First-principles data

Within r²SCAN+U, triclinic MnMg2SbO6 (P1, no. 1) is found to have a modulus of rigidity of 91 GPa and an elastic modulus of 230 GPa.

orthorhombic TiHfO4 (P2_12_12, no. 18) was studied in DFT (r2SCAN), where its modulus of rigidity equals 90 GPa and its elastic modulus equals 238 GPa.